Calculated properties

A neutral titanium-site vacancy (VTi) in Ti₃IrRhIn₃ in P6̄ (periodic cell with 24 atoms) was studied in TM, where its density of states within about 0.4 eV of the Fermi level equals 0.616 states/eV per atom. Within OFR2, pyrite-type iridium oxide is found to have a density of states within about 0.4 eV of the Fermi level of 0.621 states/eV per atom. Within WC, arsenic substituting for germanium (AsGe) in CoGaGe in Pnma (with 25% arsenic) is found to have a density of states within about 0.4 eV of the Fermi level of 0.580 states/eV per atom. HfTiSn in P6₃/mmc was studied in optB88-vdW, where its density of states within about 0.4 eV of the Fermi level equals 0.865 states/eV per atom. BaCaO₂₀ in I4/mmm was studied in GAM, where its density of states within about 0.4 eV of the Fermi level equals 0.859 states/eV per atom. Rb₂AgBr₃Cl in Amm2 was studied in LDA, where its density of states within about 0.4 eV of the Fermi level equals 0.294 states/eV per atom, its shear modulus (Hill average) equals 8.42 GPa, its Young's modulus (Hill average) equals 21.48 GPa and its Poisson's ratio (Hill average) equals 0.276. Within PBEsol, a neutral strontium-site vacancy (VSr) in SrZn₃Ga in I4mm (periodic cell with 25 atoms) is found to have a density of states within about 0.4 eV of the Fermi level of 0.443 states/eV per atom. Within r2SCAN, Pt₇In in Fm3̄m is found to have a density of states within about 0.4 eV of the Fermi level of 1.104 states/eV per atom.